Computed values

| Compound | Space group | Case | Theory | Remark | Result | observed |
|---|---|---|---|---|---|---|
| wurtzite indium antimonide | - | uniaxially strained by +1.5% along [0001], zero transverse strain | PET-OMat-S (machine-learned potential) | - | lowest optical phonon at the zone centre (negative if imaginary) 30.01 cm⁻¹ | - |
| InAl4P4Sb | R3m | -3% uniaxial strain along [11-20] | GAM | - | energy relative to the unstrained cell 7.836 meV/atom; uniaxial stress, positive in tension -3.592 GPa | - |
| C54 titanium digermanide | - | -0.5% equibiaxial strain in (001) | hybrid DFT (HSE06) | - | density of states within about 0.2 eV of the Fermi level 0.275 states/eV per atom; energy relative to the unstrained cell 0.493 meV/atom; mean in-plane stress, positive in tension -1.045 GPa | - |
| Mn$_3$Si (trimanganese silicide) | No. 221 | - | MS-PBEl | - | magnetic moment 1.39 μB per atom | - |
| ZnCdN12 | P1 | - | DFT (PBEsol) | - | volume 15.2 Å³ per atom | - |
| Cu$_2$GaBS$_4$ | No. 82 | ε_[100] = +3%, uniaxial | DFT (PBEsol) | - | volume 16.1 Å³ per atom | - |
| ZnAl$_2$SiN$_4$ | No. 121 | - | DFT (r2SCAN) | - | volume 10.3 Å³ per atom | - |
| Sr$_2$SnO$_2$SeS | No. 8 | - | DFT (r2SCAN) | - | hole mass (harmonic mean over directions) 1.062 m_e; highest zone-centre vibration of the computed cell 595.9 cm⁻¹; energy of mixing from Sr2SnO2S2 and Sr2SnO2Se2 in the C2/m structure 3.976 meV/atom | - |
| SnSi3 | Cm | - | hybrid DFT (HSE06) | - | volume 23.3 Å³ per atom | - |
| K$_3$SH | No. 221 | - | DFT-LDA | - | lowest optical phonon at the zone centre (negative if imaginary) 44.50 cm⁻¹ | - |
| BAl$_4$As$_4$Sb | No. 119 | - | DFT (r2SCAN) | - | volume 22.2 Å³ per atom | - |
| ordered Li$_3$Sb$_{0.5}$As$_{0.5}$ | No. 164 | superlattice, 2/2 stacking | LC-ωPBE | - | theoretical band gap 4.84 eV | - |
| LaNi$_3$Cu$_2$ | No. 191 | +2.4% equibiaxial strain in (0001) | DFT (PBEsol) | - | density of states within about 0.2 eV of the Fermi level 0.592 states/eV per atom; energy relative to the unstrained cell 12.36 meV/atom; mean in-plane stress, positive in tension 5.603 GPa | - |
| V$_2$Pd | No. 69 | - | optB88-vdW | - | theoretical band gap 0.00 eV | - |
| ordered GaP$_{0.25}$As$_{0.5}$Sb$_{0.25}$ | No. 82 | - | DFT-LDA | - | hole mass (harmonic mean over directions) 0.086 m_e | - |
| K2Na2STe | P4mm | - | PET-OMat-S (machine-learned potential) | without LO-TO splitting | highest zone-center phonon 204 cm⁻¹ | - |
| Li$_2$AlIrO$_4$ | No. 10 | -1% equibiaxial strain in (100) | DFT (r2SCAN) | - | static dielectric constant 15.8 | - |
| ordered Hg$_{0.4}$Zn$_{0.6}$Se$_{0.2}$Te$_{0.8}$ | No. 160 | - | DFT (r2SCAN) | without LO-TO splitting | highest zone-center phonon 190 cm⁻¹ | - |
| Ru$_2$IrNi$_2$Al$_5$ | No. 99 | uniaxially strained by +3% along [100], zero transverse strain | rVV10 | - | density of states within about 0.2 eV of the Fermi level 0.433 states/eV per atom | - |
| wurtzite boron phosphide | No. 186 | ε_[11-20] = +1.6%, uniaxial | GFN1-xTB (tight binding) | - | energy relative to the unstrained cell 3.162 meV/atom; uniaxial stress, positive in tension 5.233 GPa | - |
| 6R-PbI2 | R-3m | - | hybrid DFT (HSE06) | - | theoretical band gap 2.96 eV | PbI2 (hexagonal, P-3m1): band gap 2.57 eV |
| chalcopyrite silver aluminum sulfide | No. 122 | - | hybrid DFT (HSE06) | - | density 3.860 g/cm³; mean distance to the nearest neighbour 2.340 Å; lattice constant a 5.742 Å; lattice constant c 10.39 Å; mean distance from S to its 4 nearest neighbours 2.419 Å | density 3.94 g/cm³ (chalcopyrite), a = 5.707, c = 10.28 Å (chalcopyrite, 298 K) |
| Rb$_2$MgGeO$_4$ | No. 82 | - | DFT-LDA | - | bulk modulus 68 GPa | - |
| ordered Ge$_{0.125}$Si$_{0.875}$C | No. 115 | - | PET-OMAD-S+D3(BJ) (machine-learned potential) | without LO-TO splitting | highest zone-center phonon 911 cm⁻¹ | - |